First-principles data

DFT (r2SCAN) run on KLaGeS4 (P21) finished: density ρ = 3.31 g/cm³, decomposition energy ΔE_d (compound minus competing phases) = -35 meV atom⁻¹, cohesive energy per atom = 4.45 eV/atom
r²SCAN+rVV10 run on LiTlCl2 (I4/mcm) finished: density ρ = 5.00 g/cm³, decomposition energy ΔE_d (compound minus competing phases) = 40 meV atom⁻¹, cohesive energy per atom = 3.28 eV/atom